First-principles data

B2Co2Nd (space group I4/mmm, #139), (100) surface plane, thickness t = 3.5 Å by PET-OMat-S (machine-learned potential) => γ_surf 2.29 J/m²
SrSi2-type barium disilicide, (001) surface plane, thickness t = 15.0 Å by DFT (LDA) (remark: doubtful: it includes the strain energy of another functional's geometry) => γ_surf 0.90 J/m²
Cd3ZnS3Te (space group P3m1), (11-20) surface, 10.3 Å film by HISS (remark: doubtful: it includes the strain energy of another functional's geometry) => γ_surf 0.20 J/m²
Se6TlU2 (space group Immm, #71), (100) surface plane, thickness t = 7.8 Å by DFT-PBEsol => γ_surf 0.87 J/m²
GeSc2 (space group P4/nmm, #129), (100) surface plane, thickness t = 10.1 Å by rev-vdW-DF2 (remark: doubtful: it includes the strain energy of another functional's geometry) => γ_surf 1.46 J/m²
zircon-type CrLuO4, (110) surface plane, thickness t = 9.9 Å by DFT-PBEsol => γ_surf 0.79 J/m²
Cu8Fe (space group I4/mmm, #139), (001) surface plane, thickness t = 7.1 Å by vdW-DF2 (remark: not the ground state; doubtful: it includes the strain energy of another functional's geometry) => γ_surf 1.00 J/m²
CoPt3Ni2 (space group Cmmm), (010) surface, 17.0 Å film by WC (remark: doubtful: it includes the strain energy of another functional's geometry) => γ_surf 2.68 J/m²